{"compound": "CsNa₂Bi", "space_group": "Fm3̄m", "system": "(110) surface plane, 5.7 Å film", "method": "GW (G₀W₀@PBEsol)", "calculated bandgap [eV]": 0.69}
{"compound": "LaNiGa", "space_group": "P63/mmc", "system": "(11-20) surface, 6.4 Å film", "method": "HSE06", "calculated bandgap [eV]": 0.00}
{"compound": "Co₂Pt₂Cu", "space_group": "Imm2", "system": "(010) surface plane, 3.6 Å film", "method": "HSE06", "calculated bandgap [eV]": 0.00}
{"compound": "TiTa2Ru4Al", "system": "(110) film, about 9 Å thick, with Ga for the outermost Al", "method": "PBEsol", "calculated bandgap [eV]": 0.00}
{"compound": "NaYTl₂Cl₆", "space_group": "R3̄", "system": "(112̄0) surface plane, 11.3 Å film", "method": "HSE06", "calculated bandgap [eV]": 4.76}
{"compound": "Rb₂Ag₂HfTe₄", "space_group": "C222", "method": "HSE06", "calculated bandgap [eV]": 2.17}
{"compound": "KCN", "space_group": "Cc", "system": "(010) surface plane, 8.7 Å film", "method": "HSE06", "calculated bandgap [eV]": 6.66}
{"compound": "La₃ZnIn₂", "space_group": "P3̄m1", "system": "(101̄0) surface plane, 14.1 Å film", "method": "HSE06", "calculated bandgap [eV]": 0.00}
{"compound": "Y₂ScZn", "space_group": "P4mm", "method": "HISS", "calculated bandgap [eV]": 0.00}
{"compound": "Fe3Al2", "space_group": "Fdd2", "method": "LDA", "calculated bandgap [eV]": 0.00}
{"compound": "SiSbS₃", "space_group": "R3̄", "method": "LMBJ", "calculated bandgap [eV]": 1.35}
{"compound": "Pb₄CdS₂Se₃", "space_group": "Cm", "method": "M06", "calculated bandgap [eV]": 1.42}
{"compound": "Y₂GeSb", "space_group": "Cmcm", "system": "(001) surface plane, 4.1 Å film", "method": "SG4", "calculated bandgap [eV]": 0.17}
{"compound": "Nb₄GaSb₂", "space_group": "I4/mcm", "method": "HISS", "calculated bandgap [eV]": 0.00}
{"compound": "Nb₁₀Ge₇", "space_group": "P3̄1m", "system": "(101̄1) surface plane, 8.4 Å film", "method": "HSE12s", "calculated bandgap [eV]": 0.00}
{"compound": "Hg₃S₂Se", "space_group": "P3m1", "method": "LDA", "calculated bandgap [eV]": 0.00}